First-principles data

Mo2WAl (space group P4/mmm); MS-PBEl; density of states within about 0.2 eV of the Fermi level 0.926 states/eV per atom; mean Fermi velocity 3.292 10⁵ m/s